First-principles data

Ba₂Zn₃Al (Cm) | DFT (r2SCAN) | ε″ (interband, 3 eV) 11 | ε″ (interband, 5 eV) 3.9